Simulation summary

compound; symmetry; system; method; remark; result; experimental value
InAl3N2As2 (11-20); P3m1; film thickness 9.1 Å; HSE06; -; calculated minimum direct band gap 0.848 eV; -
AgLiCdSiSe3S; P1; -; PET-OMAD-S+D3(BJ) (machine-learned potential); -; formation energy per atom -0.58 eV per atom; -
Ga4Al6P5Sb5; P1; neutral V_P (site 1 of 5), 40-atom cell, μi = μi(pure element); HSE06; doubtful: it includes the strain energy of another functional's geometry; defect formation energy 4.00 eV; -
FeCoAl2; Pmma; Ge_Al (next to 2 Co and 6 Fe), 1 in every 16 substituted; PBEsol; doubtful; "average DOS within approximately ±0.4 eV of the Fermi level 0.727 states/eV per atom; spin polarization near EF -28.82 %; cell spin magnetic moment 2.874 μ_B"; -
Fe2Se2S; C2; -; r2SCAN; -; atomic volume 15.3 A^3/atom; -
NaCd4As3; R-3m; Mg_Cd (3-fold site), 1 in every 16 substituted; PBEsol; -; substitutional energy -0.91 eV; -
Ag4Cu3 (100); I4mm; film thickness 5.6 Å; r2SCAN; doubtful: the cells may differ in a second way, such as a distortion that only some of them made, so their differences needn't come from the stated change; slab thickness d between the centres of the outermost atoms 5.431 angstrom; -
Cs2TlSb; Imm2; (010) surface, 9.4 Å film; HSE06; -; CBM depth below vacuum 1.78 eV; -
Ca4Mg3 (10-10); R-3; film thickness 8.6 Å; r2SCAN; -; workfunction 3.04 eV; -
Ti4Co3Ni; Amm2; -; r²SCAN+rVV10; -; average DOS within approximately ±0.4 eV of the Fermi level 0.783 states/eV per atom; -
Mn5Si3; P63/mcm; Fe substituting for Mn (15-fold site), 1 in 20; HSEsol; doubtful: the cell isn't fully relaxed; average DOS within approximately ±0.4 eV of the Fermi level 0.273 states/eV per atom; -
Al; P4132; (001) surface, 8.7 Å film; r²SCAN+D4; -; surface formation energy 1.09 J m⁻²; Al (fcc, Fm-3m): mean surface energy = 1.1 J/m²
pyrite-type palladium pernitride; -; -; HISS; -; "calculated max. energy gap near EF 1.893 eV; calculated HOMO-LUMO energy gap ΔEHL 1.893 eV"; -
Hf2TaS4Se2; P-3m1; Bi_S (site 2 of 2), 1 in every 16 substituted; rVV10; -; substitutional energy 3.40 eV; -
Zr4FeCo; I422; -; r2SCAN; -; average DOS within approximately ±0.4 eV of the Fermi level 0.935 states/eV per atom; -
Ti2CSi; P63/mmc; Ga_Si, 5.56% Ga-doped; mBEEF; -; average DOS within approximately ±0.4 eV of the Fermi level 0.364 states/eV per atom; -